{"formula": "tetragonal Sn2CoSc2", "sg": "I4_1/amd, no. 141", "xc": "r²SCAN", "ε″ (interband, 0.5 eV)": 41, "ε″ (interband, 0.75 eV)": 13, "ε″ (interband, 1 eV)": 23, "ε″ (interband, 1.25 eV)": 32, "ε″ (interband, 1.5 eV)": 30, "ε″ (interband, 2 eV)": 20}
{"formula": "cubic IrCoTaMg", "sg": "F-43m, no. 216", "xc": "r²SCAN", "ε″ (interband, 3 eV)": 21, "ε″ (interband, 5 eV)": 9.7}